Calculated properties

According to r2SCAN+rVV10, PdTa2O7 [P21212] has a net magnetic moment of 0.00 μB/atom.

At the r2SCAN meta-GGA level, Fe2Al5 [P4/mmm] shows a net magnetic moment of 0.00 μB/atom.

At the r2SCAN+rVV10 level, Ga5BiP4 [P1] shows a net magnetic moment of 0.00 μB/atom.

At the r2SCAN meta-GGA level, MnScSi [Pnma] shows a net magnetic moment of 0.00 μB/atom.